Formula, System, Theory, Remark, "Solute binding energy at the most stable site relative to a substitutional site in bulk Cu, negative if bound [eV]"
yttrium at the Σ5 (310)[001] symmetric tilt grain boundary in fcc copper, solute concentration at the boundary of 1 atom/0.81 nm², RPBE, the same calculation in r2SCAN missed its lab check, -1.95